1. Sc3Pd4Ga (P4/mmm): DFT-r2SCAN worst-axis ρ0λ 12.5 ×10⁻¹⁶ Ω m²
2. CoPdP (P4/nmm): DFT-r2SCAN reflectance at 450 nm 39 %, reflectance at 550 nm 47 %, reflectance at 633 nm 47 %, reflectance at 650 nm 47 %
3. ordered SnSe0.5S1.5 (Pmn2_1): DFT-HSE06 theoretical band-gap energy 1.62 eV
4. MgAu4Al3 (I4/mmm): DFT-r2SCAN real part of the dielectric constant at a wavelength of 633 nm -28, imaginary part of the dielectric function at 633 nm 22
5. Y3IrAg2 (Cmmm): DFT-r2SCAN C44 37.3 GPa, C55 35.4 GPa, C66 30.1 GPa
6. SrLaAgSi3 (Fmmm): DFT-r2SCAN cell volume per atom 23.2 Å³/atom
7. Ni3As (I-4): DFT-r2SCAN shortest Ni–As bond length 2.28 Å
8. Ba2PdCrO6 (P-3m1): DFT-r2SCAN formation energy -2.12 eV/atom